DFT results

rev-vdW-DF2 run on Al2CaS4 (space group R-3m) finished: cell volume per atom = 22.2 Å³ per atom